PET-MAD-S 1.6 (machine-learned potential) predicts that orthorhombic BaCaTi2O6 [Amm2, #38] (under biaxial strain of -1.5% in the (001) plane) has a strain energy of 6.217 meV/atom and a mean biaxial stress (tension positive) of -5.573 GPa.